Crystal & Symmetry & Method & Remark & net magnetization [μ_B/atom] & experimental value \\
\hline
NdFe4P12 & Im-3 & r2SCAN meta-GGA & 4f moments left out & 0.00 & saturation moment per atom = 0.101 μB (filled skutterudite, single crystal, 1.4 K, at 5 T, magnetization) \\
orthorhombic K$_2$AgVS$_4$ & Fddd, #70 & GGA-PBE & - & 0.00 & - \\
tetragonal SiF$_4$ & P4$_2$/nmc, #137 & r2SCAN+rVV10 & - & 0.00 & - \\
orthorhombic MgNb$_2$O$_4$ & Pnnm, #58 & r2SCAN meta-GGA & - & 0.00 & - \\
hexagonal CsAg$_3$S$_2$ & P6$_3$/mmc, #194 & HSEsol & - & 0.00 & - \\
hexagonal CsLuTe$_2$ & P6$_3$/mmc, #194 & r2SCAN+rVV10 & - & 0.00 & - \\
trigonal SrIr$_2$P$_2$ & P3$_1$21, #152 & r2SCAN meta-GGA & - & 0.00 & - \\
tetragonal Cs$_2$AgMgF$_6$ & P4/mmm, #123 & r2SCAN meta-GGA & - & 0.00 & - \\
monoclinic MgMn(CO$_3$)$_2$ & P2/c, #13 & r2SCAN+U & - & 0.00 & - \\
orthorhombic AgNiF$_3$ & Pnma, #62 & GGA-PBE & - & 0.00 & - \\
monoclinic U$_3$ON$_2$ & C2/m, #12 & r2SCAN meta-GGA & - & 0.00 & - \\
full-Heusler TiMnRh$_2$ & - & r2SCAN+rVV10 & - & 1.23 & - \\
hexagonal ScMgSi & P-62m, #189 & r2SCAN meta-GGA & - & 0.29 & - \\
cubic NbO & Pm-3m, #221 & GGA-PBE & - & 0.00 & - \\
trigonal Ag$_3$Cr$_2$F$_{12}$ & P-31m, #162 & r2SCAN+U & - & 0.18 & - \\
trigonal KBiZn$_2$Te$_4$ & P-3m1, #164 & HSE06 hybrid DFT & - & 0.00 & - \\
cubic Th$_3$Fe$_3$Sb$_4$ & I-43d, #220 & r2SCAN meta-GGA & - & 0.60 & - \\
orthorhombic CrMn$_3$B$_2$ & Fmm2, #42 & r2SCAN meta-GGA & - & 0.21 & - \\
LuB4 & P4/mbm & r2SCAN meta-GGA & - & 0.00 & - \\
orthorhombic Eu$_2$NiRh & Amm2, #38 & r2SCAN meta-GGA & - & 3.44 & - \\
monoclinic NaNiRuO$_4$ & P2/c, #13 & r2SCAN+U & - & 0.00 & - \\
cubic CaSc$_2$O$_4$ & Fd-3m, #227 & GGA-PBE & - & 0.00 & - \\
monoclinic Ti$_2$Mo$_3$As$_4$ & C2/m, #12 & r2SCAN meta-GGA & - & 0.00 & - \\
orthorhombic Mn$_5$Ga$_2$Sn & Imm2, #44 & r2SCAN+rVV10 & - & 0.00 & - \\
Ba4FeO5 & Immm & r2SCAN+U & - & 0.00 & - \\
orthorhombic NaCaCl$_3$ & Cmcm, #63 & GGA-PBEsol & - & 0.00 & - \\
tetragonal Cs$_2$WZn$_2$As$_4$ & P4$_2$/mcm, #132 & r2SCAN+rVV10 & - & 0.00 & - \\
orthorhombic Na$_2$GeBr$_4$ & Cmmm, #65 & r2SCAN+rVV10 & - & 0.00 & - \\
tetragonal Li$_2$ZnGe$_2$Si$_2$ & I-4, #82 & r2SCAN meta-GGA & - & 0.00 & - \\
tetragonal Sr$_2$MnO$_3$F & P4/nmm, #129 & r2SCAN meta-GGA & - & 0.00 & - \\
tetragonal BaLaF$_5$ & I4$_1$md, #109 & r2SCAN meta-GGA & - & 0.00 & - \\
monoclinic Ni$_2$Cr$_2$O$_7$ & C2/m, #12 & r2SCAN+U & - & 0.18 & - \\